- YRh5(10-11) surface (space group P6/mmm, hexagonal), terminated by a half layer of Rh over Rh and YRh2: DFT-r2SCAN work function 4.34 eV
- Sr3Ag2Al7(10-11) surface (space group R-3m, rhombohedral), terminated by a half layer of Sr over Al, Sr and Ag: DFT-r2SCAN work function 2.60 eV
- Eu2Ge(001) surface (space group Pnma, orthorhombic), terminated by Eu over Ge: DFT-r2SCAN work function 2.71 eV
- L12 NiPt3 (space group Pm-3m), (100) surface, ending in 2 Pt over NiPt: DFT-r2SCAN work function 5.61 eV
- Y2MnCoSi2C(20-1) surface (space group Cm, monoclinic), terminated by Si over Mn: DFT-r2SCAN work function 4.75 eV
- Zr5Si3N(0001) surface (space group P6_3/mcm, hexagonal), terminated by Zr3Si3 over Zr2N: DFT-r2SCAN work function 4.12 eV
- TiW3(100) surface (space group Fm-3m, cubic), terminated by 2 W over TiW: DFT-r2SCAN work function 4.11 eV
- CrRh2Te4(001) surface (space group C2/m, monoclinic), terminated by Rh over Te: DFT-r2SCAN work function 4.17 eV
- Mg3Ta2Al18(111) surface (space group Fd-3m, cubic), terminated by 3 Al over 3 Al and 6 Al: DFT-r2SCAN work function 4.60 eV
- Ti4Ni2O (space group Fd-3m), (110) surface, ending in Ni over Ti3Ni2O: DFT-r2SCAN work function 3.96 eV
- LaNiSi2(010) surface (space group Cmcm, orthorhombic), terminated by La over Si: DFT-r2SCAN work function 2.31 eV
- CaLaPdZn(001) surface (space group Amm2, orthorhombic), terminated by La over Pd: DFT-r2SCAN work function 2.60 eV